Computed values

Formula; Symmetry; Case; Functional; net atomic charge of Ru from Bader analysis, defect charge state +1 [e]; net atomic charge of Ru from Bader analysis, defect charge state 0 [e]; net atomic charge of Ru from Bader analysis, defect charge state -1 [e]; net atomic charge of Ru from Bader analysis, defect charge state -2 [e]
cubic ordered Ga0.25Al0.75P; P-43m; substitutional Ru on the Ga site, ordered alloy; r²SCAN; 0.25; 0.23; 0.19; 0.12